Calculated properties

GGA-PBEsol gives HgZnSeS [Cc] (+1.2% uniaxial strain along [010]) (remark: without LO-TO splitting) a maximum zone-center phonon frequency (no LO-TO splitting) of 306 1/cm.

r²SCAN predicts that Ti3RuZn4 [P4/mmm] has a ΔEf of -0.28 eV atom⁻¹.

MS2 gives MgAs2O6 [P-31m] a harmonic average of the effective mass of holes over crystal directions of 2.748 m₀.

GGA-PBEsol gives PtTeO4 [I-4] a Hill shear modulus of 15.08 GPa, a VRH-averaged elastic modulus E of 39.66 GPa, an elastic stiffness constant C11 of 114.6 GPa, an elastic stiffness constant C12 of 7.85 GPa, an elastic stiffness constant C13 of 31.85 GPa and an elastic stiffness constant C33 of 27.61 GPa.